| Crystal | Case | Theory | Remark | ¹⁷O NMR quadrupolar coupling parameter C_Q [MHz] |
|---|---|---|---|---|
| amorphous InGaZnO4 | O atom (bonded to 2 Ga and 1 Zn; to 1 In, 2 Ga and 1 Zn without the defect; 2.67 Å from the defect) at an O vacancy (charge +2; the missing O was bonded to 2 Ga and 1 Zn; nearest metals Ga at 2.3 Å, Zn at 2.6 Å, Ga at 3.0 Å, Ga at 3.4 Å and Zn at 3.4 Å) | HSE06 on r2SCAN geometries | such values missed their lab check; a learned potential made the glass | 5.30 |